Simulation summary

ZnSrC₂O₆ in R-3 / DFT-r2SCAN (remark: without LO-TO splitting) / highest optical phonon frequency at Γ 1420 1/cm
hcp Co, +2% uniaxial strain along [1-100], other dimensions held / DFT-r2SCAN (remark: doubtful: the result may have an error that comes from the set-up or the analysis; without LO-TO splitting) / highest optical phonon frequency at Γ 127 1/cm
Mg₂STe in P3m1 / DFT-PBEsol (remark: without LO-TO splitting) / highest optical phonon frequency at Γ 361 1/cm
Sr₄Te₃ in R-3m, at 1.5 GPa / PET-OMat-S+D3(BJ) (machine-learned potential) (remark: without LO-TO splitting) / highest optical phonon frequency at Γ 157 1/cm
Y₂BaO₄ in Cmcm / DFT-r2SCAN (remark: without LO-TO splitting) / highest optical phonon frequency at Γ 583 1/cm
NbAg₃Se₂Te₂ in Cmm2 / DFT-HSE06 (remark: without LO-TO splitting) / highest optical phonon frequency at Γ 294 1/cm
Al₃InP₂Sb₂ in Cm, +1% biaxial strain in the (001) plane / DFT-HSE06 (remark: without LO-TO splitting) / highest optical phonon frequency at Γ 421 1/cm
KSe₈ in I4/mmm / DFT-r2SCAN (remark: without LO-TO splitting) / highest optical phonon frequency at Γ 371 1/cm
YInSSe in R3m / SevenNet-0 (machine-learned potential) (remark: without LO-TO splitting) / highest optical phonon frequency at Γ 222 1/cm
Ti4Si2CN in P-3m1 / DFT-PBEsol (remark: without LO-TO splitting) / highest optical phonon frequency at Γ 663 1/cm
Y₂S₂Se in Immm, +6.75% shear strain between [010] and [100] / DFT-PBEsol (remark: without LO-TO splitting) / highest optical phonon frequency at Γ 306 1/cm
MnCu2Sb in Fm-3m / DFT-PBEsol (remark: without LO-TO splitting) / highest optical phonon frequency at Γ 164 1/cm
LaSc3S4 in Pm-3m, +0.75% biaxial strain in the (001) plane / DFT-HSE06 (remark: without LO-TO splitting) / highest optical phonon frequency at Γ 389 1/cm
Hf₂PbSrO₆ in Imm2 / DFT-PBEsol (remark: without LO-TO splitting) / highest optical phonon frequency at Γ 797 1/cm
SiAs in I4mm, on the lattice of GeAs / PET-OMat-S (machine-learned potential) (remark: without LO-TO splitting) / highest optical phonon frequency at Γ 311 1/cm
Bi₂SnZn in I-42d, +0.75% uniaxial strain along [001] / DFT-PBEsol (remark: without LO-TO splitting) / highest optical phonon frequency at Γ 171 1/cm
TaNiIr2 in I-4m2 / DFT-PBEsol (remark: without LO-TO splitting) / highest optical phonon frequency at Γ 197 1/cm
InAsO4 in I41/amd / DFT-PBEsol (remark: without LO-TO splitting) / highest optical phonon frequency at Γ 858 1/cm
SnCaO₃ in R3c / DFT-r2SCAN (remark: without LO-TO splitting) / highest optical phonon frequency at Γ 736 1/cm
CaSrRbO₆I in R3, at 2.5 GPa / DFT-r2SCAN (remark: without LO-TO splitting) / highest optical phonon frequency at Γ 740 1/cm
InGa3N3As in P3m1 / PET-OMAD-S (machine-learned potential) (remark: without LO-TO splitting) / highest optical phonon frequency at Γ 619 1/cm
LaOH in R-3m, on the lattice of AcOH / r2SCAN+D3(BJ) (remark: without LO-TO splitting) / highest optical phonon frequency at Γ 785 1/cm
SnLa₂BaO₆ in R3 / MACE-MPA-0 (machine-learned potential) (remark: without LO-TO splitting) / highest optical phonon frequency at Γ 535 1/cm
Ge₄S₃Te in C2/m / DFT-PBEsol (remark: without LO-TO splitting) / highest optical phonon frequency at Γ 213 1/cm
CaLa2VO6 in R-3 / DFT-PBEsol (remark: without LO-TO splitting) / highest optical phonon frequency at Γ 680 1/cm
InZn₂LaGe in Imm2 / PET-MAD-S 1.6 (machine-learned potential) (remark: without LO-TO splitting) / highest optical phonon frequency at Γ 225 1/cm
eta-Sn₄Au in Ccce, -3% uniaxial strain along [100] / DFT-r2SCAN (remark: without LO-TO splitting) / highest optical phonon frequency at Γ 141 1/cm
SrGeNb₂O₈ in C2/m, -3% biaxial strain in the (001) plane / N12 (remark: without LO-TO splitting) / highest optical phonon frequency at Γ 923 1/cm
AlZn₂Y₄In in R-3m / DFT-PBEsol (remark: without LO-TO splitting) / highest optical phonon frequency at Γ 261 1/cm
AlAgNiCo in Pmm2 / DFT-r2SCAN (remark: without LO-TO splitting) / highest optical phonon frequency at Γ 317 1/cm
rock-salt ScSe in Fm-3m, -1% biaxial strain in the (001) plane / MACE-MPA-0 (machine-learned potential) (remark: without LO-TO splitting) / highest optical phonon frequency at Γ 210 1/cm
L21 GaIr₂Mn / rev-vdW-DF2 (remark: without LO-TO splitting) / highest optical phonon frequency at Γ 242 1/cm